r2SCAN meta-GGA run on CdZnS2 (P3m1) finished: maximum TSM electromechanical coupling k² = 3.8 %, largest thin-film piezoelectric coefficient e_31,f = 0.35 C m⁻², largest energy harvesting figure of merit e_31,f²/ε = 1.6 GPa
r2SCAN+U run on MgFeGaO4 (#74) finished: root-mean-square displacement of Mg along one axis at 298 K = 0.069 Å, root-mean-square displacement of Fe along one axis at 298 K = 0.065 Å, root-mean-square displacement of Ga along one axis at 298 K = 0.063 Å, root-mean-square displacement of O along one axis at 298 K = 0.069 Å
r2SCAN + SOC run on BaZnSbF (#129) (remark: The undoped crystal's own electrons and holes change the coefficient by 10 μV/K or more up to 10²⁰ per cm³ at 300 K, up to 10²⁰ at 600 K and up to 10²¹ at 900 K, and the second set's often at heavier doping and lower temperature too. Those values, of which some even have their sign reversed, hang on the gap, and on giving electrons and holes the same relaxation time. r2SCAN can close a real gap) finished: intrinsic conductivity normalised by the relaxation time τ at 300 K = 19 ×10¹⁸ per Ω m s, intrinsic conductivity normalised by the relaxation time τ at 600 K = 24 ×10¹⁸ per Ω m s, intrinsic conductivity normalised by the relaxation time τ at 900 K = 28 ×10¹⁸ per Ω m s
HSE06 + SOC run on InI (Cmcm), holes finished: thermoelectric power (TEP) at 600 K with doping of 1e+18 per cubic centimetre = 514 μV K⁻¹, thermoelectric power (TEP) at 600 K with doping of 1e+19 per cubic centimetre = 320 μV K⁻¹, thermoelectric power (TEP) at 600 K with doping of 1e+20 per cubic centimetre = 153 μV K⁻¹, thermoelectric power (TEP) at 600 K with doping of 1e+21 per cubic centimetre = 46 μV K⁻¹
r2SCAN meta-GGA run on MoTe2O7 (#14), evaluated at temperature T = 600 K finished: percentage ratio of third-order to harmonic forces under classical thermal sampling = 20, % of heat-carrying phonon scattering from 4ph processes = 20, coherences' conductivity κ_C as a percentage of total lattice thermal conductivity = 50
r2SCAN+rVV10 and r2SCAN run on ordered AgGa0.5Al0.5Se2 (#82) finished: elastic constant C16 = 0.3 GPa
r2SCAN + SOC run on Y3Ag3SnS8 (#166) (remark: The undoped crystal's own electrons and holes change the coefficient by 10 μV/K or more up to 10¹⁹ per cm³ at 600 K and up to 10²⁰ at 900 K, and the second set's often at heavier doping and lower temperature too. Those values, of which some even have their sign reversed, hang on the gap, and on giving electrons and holes the same relaxation time. r2SCAN usually makes a gap too narrow. HSE06 gives these bands a gap of 1.05 eV) finished: undoped thermopower at 300 K with ∇T along a = -288 μV K⁻¹, undoped thermopower at 600 K with ∇T along a = -168 μV K⁻¹, undoped thermopower at 900 K with ∇T along a = -131 μV K⁻¹, thermopower S (undoped, c direction, 300 K) = 689 μV K⁻¹, thermopower S (undoped, c direction, 600 K) = 500 μV K⁻¹, thermopower S (undoped, c direction, 900 K) = 428 μV K⁻¹
r2SCAN and r2SCAN+rVV10 run on ordered CdSe0.5S0.5 (#115) (remark: signs depend on the cell's orientation) finished: r51^el = -2.48 pm/V, r13^el = -2.46 pm/V
r2SCAN+rVV10 run on HgCdSe2 (P3m1) finished: phonon free energy at 50 K = 18 meV per atom, phonon free energy at 100 K = 9 meV per atom, phonon free energy at 200 K = -23 meV per atom, phonon free energy at 298 K = -67 meV per atom, phonon free energy at 600 K = -245 meV per atom, phonon free energy at 1000 K = -541 meV per atom
HSE06 hybrid DFT run on FeZr2S4 (#8) finished: ε_inf = 16.6, refractive index n = 4.07, linear birefringence = 1.791, below-gap reflectance = 0.367, optical polarizability = 27.9 Å³ per formula unit
r2SCAN meta-GGA run on Sr2ZnO3 (#62) finished: high-frequency edge of the phonon DOS = 551 1/cm, highest Γ-point LO phonon wavenumber = 551 1/cm, arithmetic mean of the phonon frequencies = 258 1/cm, Θ_D from the first moment of the phonon DOS = 494 K, width of the largest phonon bandgap = 7 1/cm, zero-point vibrational energy (ZPVE) = 47.9 meV per atom
r2SCAN meta-GGA run on TiRuAl2 (#216) finished: electron Fröhlich coupling constant = 0.274, polaronic binding energy of a conduction electron = 9.4 meV, polaron effective mass m*_p (electron) = 0.47 m0, hole Fröhlich coupling constant = 0.312, hole polaron binding energy = 11 meV, polaron mass for holes = 0.72 m0
r2SCAN meta-GGA run on HfMo2 (Fd-3m) finished: average self-force constant of Hf = 158 N/m, average self-force constant of Mo = 224 N/m
r2SCAN meta-GGA run on LaMgCuP2 (P3m1) finished: elastic constant C11 = 149 GPa, elastic constant C12 = 43.1 GPa, elastic constant C13 = 51.6 GPa, elastic constant C33 = 133 GPa, elastic constant C44 = 42.9 GPa, elastic constant C14 = 5.1 GPa
r2SCAN+rVV10 run on In6Se7 (P21/m) (remark: may be too low, without LO-TO splitting) finished: high-frequency edge of the phonon DOS = 225 1/cm
r2SCAN meta-GGA run on Li4TaN3 (Ibca) finished: ε_inf = 4.79, ionic permittivity = 5.18, refractive index n = 2.19, linear birefringence = 0.093, below-gap reflectance = 0.139, optical polarizability = 11.1 Å³ per formula unit